First-principles data

r²SCAN run on Ag16Cu8RuP7Se32 (space group P1) finished: shear modulus = 13 GPa, Young's modulus of elasticity = 36 GPa